Simulation summary

Within DFT-PBEsol, C1 N2 Sr6 Te1 (space group P4/mmm) is found to have a formation energy of -0.40 eV per atom.
Within DFT-PBE, Al2 Cu1 Ni1 (space group P4/mmm) is found to have a formation energy of -0.45 eV per atom.
In4PAs3 (space group Cmm2) was studied in DFT (LDA), where its formation energy equals -0.21 eV per atom.
Measurements on CaSi2 (C12, R-3m) find a formation enthalpy of -151 kJ/mol (298 K). AlB2-type calcium disilicide was studied in vdW-DF, where its formation energy equals -0.29 eV per atom.
Within PET-OMat-S (machine-learned potential), Ag2 Co1 Cu1 (space group R3m) is found to have a formation energy of 0.24 eV per atom.
B2 Ga1 P1 Sb2 (space group Amm2) was studied in MACE-MPA-0 (machine-learned potential) (remark: doubtful: it includes the strain energy of another functional's geometry), where its formation energy equals 0.42 eV per atom.
Ga1 In3 Te4 (space group Cmmm) was studied in DFT-PBEsol, where its formation energy equals -0.26 eV per atom.
Within PET-OMat-S (machine-learned potential), RuCoPtAl3 (space group P4mm) is found to have a formation energy of -0.77 eV per atom.
BePbF4 (space group Pnma) was studied in SevenNet-l3i5 (machine-learned potential) (remark: doubtful: it includes the strain energy of another functional's geometry), where its formation energy equals -2.85 eV per atom.
Within DFT-PBE, Cd1 Ge2 I6 (space group P-3m1) (remark: doubtful: it includes the strain energy of another functional's geometry) is found to have a formation energy of -0.56 eV per atom.
Ba1 Cr3 Ni1 O8 (space group R-3m) was studied in PBE+U, where its formation energy equals -2.11 eV per atom.
F8 Hg1 Mg3 (space group C2/m) was studied in LAK (remark: doubtful: it includes the strain energy of another functional's geometry), where its formation energy equals -3.33 eV per atom.
HfZrN2 (space group P4/mmm) was studied in DFT-r2SCAN (remark: doubtful: it includes the strain energy of another functional's geometry), where its formation energy equals -1.98 eV per atom.
Co6 Ta1 W1 (space group P4/mmm) was studied in DFT-PBEsol, where its formation energy equals -0.19 eV per atom.
Within DFT-PBE, La2 Ni3 Si2 (space group P2_1/c) is found to have a formation energy of -0.70 eV per atom.
Within PET-OMAD-S (machine-learned potential), C1 Pb1 Se1 Ti1 (space group P3m1) (remark: doubtful: it includes the strain energy of another functional's geometry) is found to have a formation energy of 0.07 eV per atom.
Within MACE-MPA-0 (machine-learned potential), GeVCSn (space group Pmm2) (remark: doubtful: it relaxed to a cell whose proportions differ from the given one's by over 8%) is found to have a formation energy of 0.45 eV per atom.
Nb1 O4 V1 (space group P-42_1m) was studied in DFT-PBE (remark: doubtful: it includes the strain energy of another functional's geometry), where its formation energy equals -2.49 eV per atom.
W3MoSi8 (space group C2/m) was studied in DFT (LDA) (remark: doubtful: it includes the strain energy of another functional's geometry), where its formation energy equals -0.47 eV per atom.
Within PET-MAD-S 1.6 (machine-learned potential), Ge3 Sn1 (space group C2/m) is found to have a formation energy of 0.07 eV per atom.
Within DFT-PBEsol, C1 Hf1 N1 Nb1 (space group P3m1) (remark: doubtful: it includes the strain energy of another functional's geometry) is found to have a formation energy of -1.31 eV per atom.
Within DFT-PBEsol, manganese gallium nitride (space group Pm-3m) is found to have a formation energy of -0.43 eV per atom.
Within DFT-PBE, In1 O3 Sc1 (space group R3c) is found to have a formation energy of -2.52 eV per atom.
GaSbP2 (space group Ima2) was studied in DFT-PBEsol, where its formation energy equals -0.05 eV per atom.
InGaCl2Br2 (space group C2/m) was studied in DFT (LDA) (remark: doubtful: it includes the strain energy of another functional's geometry), where its formation energy equals -1.03 eV per atom.
Bi1 Na2 O6 Ta1 (space group P4/mmm) was studied in MACE-MPA-0 (machine-learned potential), where its formation energy equals -1.96 eV per atom.
Cd4 Mn2 Se3 Te3 (space group Pm) was studied in RPBE (remark: doubtful: it includes the strain energy of another functional's geometry), where its formation energy equals -0.47 eV per atom.
Au2 Ni1 Pd1 Si4 (space group Pm) was studied in SCAN (remark: doubtful: it includes the strain energy of another functional's geometry), where its formation energy equals -0.21 eV per atom.
In the lab, TaC (Fm-3m) shows a formation enthalpy of -143.6 kJ/mol (298 K). tantalum(IV) carbide (space group P6_3/mmc) was studied in DFT-r2SCAN, where its formation energy equals -0.58 eV per atom.
Ba3 Mn4 Pt4 (space group Cmcm) was studied in DFT-PBE, where its formation energy equals -0.32 eV per atom.
Within DFT (LDA), RuNiSi4 (space group R-3m) (remark: doubtful: it includes the strain energy of another functional's geometry) is found to have a formation energy of -0.40 eV per atom.
Within DFT-r2SCAN, Ba4CaSn5O15 (space group P4/mmm) is found to have a formation energy of -2.47 eV per atom.